Relaxed structures from a DFT study of HCl adsorbed on Rh(211) precovered with 5.6 Cl per nm²

They can include metastable forms and reference structures, such as a clean host or a free molecule. Learned potentials proposed many of the starting structures, and made any amorphous part.

A slab (Cl7HRh72), relaxed in rev-vdW-DF2 with the first 36 atoms held:
80
Lattice="10.4379 0 0 -2.0876 10.227 0 0 0 25" pbc="T T F"
Rh 9.394 0.852 6
Rh 7.307 2.557 6
Rh 5.219 4.261 6
Rh 3.131 5.966 6
Rh 1.044 7.67 6
Rh -1.044 9.375 6
Rh 3.479 0 6.778
Rh 1.392 1.704 6.778
Rh -0.696 3.409 6.778
Rh 7.654 5.114 6.778
Rh 5.567 6.818 6.778
Rh 3.479 8.523 6.778
Rh 5.915 0.852 7.556
Rh 3.827 2.557 7.556
Rh 1.74 4.261 7.556
Rh -0.348 5.966 7.556
Rh 8.002 7.67 7.556
Rh 5.915 9.375 7.556
Rh 0 0 8.334
Rh 8.35 1.704 8.334
Rh 6.263 3.409 8.334
Rh 4.175 5.114 8.334
Rh 2.088 6.818 8.334
Rh 0 8.523 8.334
Rh 2.436 0.852 9.112
Rh 0.348 2.557 9.112
Rh 8.698 4.261 9.112
Rh 6.611 5.966 9.112
Rh 4.523 7.67 9.112
Rh 2.436 9.375 9.112
Rh 6.959 0 9.89
Rh 4.871 1.704 9.89
Rh 2.783 3.409 9.89
Rh 0.696 5.114 9.89
Rh -1.392 6.818 9.89
Rh 6.959 8.523 9.89
Rh 9.384 0.842 10.64
Rh 7.304 2.552 10.642
Rh 5.208 4.249 10.638
Rh 3.118 5.953 10.642
Rh 1.039 7.665 10.64
Rh -1.053 9.361 10.642
Rh 1.38 1.69 11.399
Rh 7.629 5.103 11.44
Rh 5.553 6.805 11.396
Rh 3.465 8.497 11.45
Rh 9.73 3.387 11.453
Rh 1.37 10.207 11.45
Rh 5.921 0.857 12.199
Rh 3.835 2.556 12.197
Rh 1.737 4.261 12.21
Rh -0.353 5.959 12.193
Rh 8.006 7.668 12.205
Rh 5.914 9.383 12.196
Rh 8.347 1.692 12.992
Rh 6.248 3.401 12.983
Rh 4.157 5.099 12.987
Rh 2.086 6.814 13.004
Rh -0.004 8.52 13.004
Rh 8.34 10.205 12.987
Rh 2.4 0.811 13.707
Rh 0.32 2.557 13.707
Rh 6.615 5.945 13.696
Rh 4.487 7.626 13.704
Rh 2.428 9.363 13.723
Rh 8.66 4.22 13.772
Rh 6.966 0.037 14.49
Rh 4.906 1.703 14.482
Rh 2.804 3.506 14.488
Rh 0.724 5.141 14.453
Rh -1.368 6.854 14.451
Rh 7.05 8.546 14.485
Cl 1.364 1.744 15.715
Cl 5.592 6.777 15.711
H 6.718 3.617 16.049
Cl 2.878 9.918 16.014
Cl 6.598 10.174 16.125
Cl 4.522 3.36 16.178
Cl 8.042 3.707 16.16
Cl -0.03 6.348 16.316

A slab (Cl7HRh72), relaxed in rev-vdW-DF2 with the first 36 atoms held:
80
Lattice="10.4379 0 0 -2.0876 10.227 0 0 0 25" pbc="T T F"
Rh 9.394 0.852 6
Rh 7.307 2.557 6
Rh 5.219 4.261 6
Rh 3.131 5.966 6
Rh 1.044 7.67 6
Rh -1.044 9.375 6
Rh 3.479 0 6.778
Rh 1.392 1.704 6.778
Rh -0.696 3.409 6.778
Rh 7.654 5.114 6.778
Rh 5.567 6.818 6.778
Rh 3.479 8.523 6.778
Rh 5.915 0.852 7.556
Rh 3.827 2.557 7.556
Rh 1.74 4.261 7.556
Rh -0.348 5.966 7.556
Rh 8.002 7.67 7.556
Rh 5.915 9.375 7.556
Rh 0 0 8.334
Rh 8.35 1.704 8.334
Rh 6.263 3.409 8.334
Rh 4.175 5.114 8.334
Rh 2.088 6.818 8.334
Rh 0 8.523 8.334
Rh 2.436 0.852 9.112
Rh 0.348 2.557 9.112
Rh 8.698 4.261 9.112
Rh 6.611 5.966 9.112
Rh 4.523 7.67 9.112
Rh 2.436 9.375 9.112
Rh 6.959 0 9.89
Rh 4.871 1.704 9.89
Rh 2.783 3.409 9.89
Rh 0.696 5.114 9.89
Rh -1.392 6.818 9.89
Rh 6.959 8.523 9.89
Rh 9.39 0.845 10.642
Rh 7.299 2.55 10.643
Rh 5.211 4.248 10.64
Rh 3.122 5.957 10.642
Rh 1.039 7.658 10.637
Rh -1.055 9.366 10.642
Rh 1.384 1.687 11.442
Rh 7.633 5.106 11.438
Rh 5.554 6.803 11.399
Rh 1.375 10.208 11.404
Rh 9.724 3.385 11.451
Rh 3.465 8.502 11.46
Rh 5.914 0.851 12.206
Rh 3.825 2.566 12.198
Rh 1.738 4.269 12.21
Rh -0.35 5.958 12.197
Rh 8.001 7.672 12.207
Rh 5.92 9.377 12.187
Rh 8.352 1.702 12.992
Rh 6.247 3.393 12.994
Rh 4.162 5.1 12.981
Rh 2.082 6.811 13.004
Rh -0.009 8.512 12.977
Rh 8.345 10.215 13.014
Rh 2.407 0.805 13.702
Rh 0.343 2.55 13.725
Rh 6.607 5.947 13.694
Rh 4.479 7.643 13.724
Rh 2.454 9.341 13.715
Rh 8.646 4.227 13.767
Rh -1.383 6.866 14.449
Rh 6.975 0.052 14.462
Rh 4.954 1.719 14.481
Rh 2.782 3.468 14.503
Rh 0.718 5.151 14.468
Rh 7.039 8.57 14.487
Cl 5.559 6.75 15.707
Cl 1.417 10.147 15.711
Cl 0.949 2.754 16.015
H 6.713 3.658 16.062
Cl 4.547 3.337 16.178
Cl 8.037 3.761 16.168
Cl 6.439 10.118 16.195
Cl 0.008 6.499 16.286

A slab (Cl7HRh72), relaxed in rev-vdW-DF2 with the first 36 atoms held:
80
Lattice="10.4379 0 0 -2.0876 10.227 0 0 0 25" pbc="T T F"
Rh 9.394 0.852 6
Rh 7.307 2.557 6
Rh 5.219 4.261 6
Rh 3.131 5.966 6
Rh 1.044 7.67 6
Rh -1.044 9.375 6
Rh 3.479 0 6.778
Rh 1.392 1.704 6.778
Rh -0.696 3.409 6.778
Rh 7.654 5.114 6.778
Rh 5.567 6.818 6.778
Rh 3.479 8.523 6.778
Rh 5.915 0.852 7.556
Rh 3.827 2.557 7.556
Rh 1.74 4.261 7.556
Rh -0.348 5.966 7.556
Rh 8.002 7.67 7.556
Rh 5.915 9.375 7.556
Rh 0 0 8.334
Rh 8.35 1.704 8.334
Rh 6.263 3.409 8.334
Rh 4.175 5.114 8.334
Rh 2.088 6.818 8.334
Rh 0 8.523 8.334
Rh 2.436 0.852 9.112
Rh 0.348 2.557 9.112
Rh 8.698 4.261 9.112
Rh 6.611 5.966 9.112
Rh 4.523 7.67 9.112
Rh 2.436 9.375 9.112
Rh 6.959 0 9.89
Rh 4.871 1.704 9.89
Rh 2.783 3.409 9.89
Rh 0.696 5.114 9.89
Rh -1.392 6.818 9.89
Rh 6.959 8.523 9.89
Rh 7.3 2.553 10.635
Rh 5.212 4.249 10.639
Rh 3.118 5.952 10.637
Rh 1.04 7.662 10.628
Rh 9.388 0.835 10.651
Rh -1.071 9.369 10.663
Rh 1.394 1.682 11.43
Rh 9.722 3.392 11.417
Rh 5.548 6.796 11.403
Rh 1.376 10.204 11.403
Rh 7.635 5.101 11.453
Rh 3.462 8.503 11.459
Rh 5.894 0.861 12.206
Rh 3.844 2.549 12.208
Rh 1.732 4.263 12.202
Rh -0.35 5.958 12.186
Rh 8.011 7.658 12.2
Rh 5.903 9.385 12.199
Rh 8.344 1.712 12.976
Rh 6.262 3.399 12.996
Rh 4.169 5.109 12.974
Rh 2.085 6.812 12.993
Rh 0 8.51 12.97
Rh 0.021 0.021 13.067
Rh 2.435 0.844 13.72
Rh 0.363 2.59 13.704
Rh 6.618 5.944 13.711
Rh 4.482 7.657 13.711
Rh 2.42 9.331 13.73
Rh 8.669 4.222 13.781
Rh -1.366 6.842 14.446
Rh 4.895 10.217 14.42
Rh 4.956 1.813 14.548
Rh 2.742 3.473 14.451
Rh 0.736 5.125 14.453
Rh 6.944 8.505 14.5
Cl 10.203 0.151 15.44
Cl 5.639 6.884 15.75
Cl 1.257 10.021 15.697
H 7.607 2.589 16.245
Cl 8.331 3.757 16.179
Cl 4.145 3.397 16.253
Cl 0.017 6.4 16.293
Cl 6.566 1.017 16.467
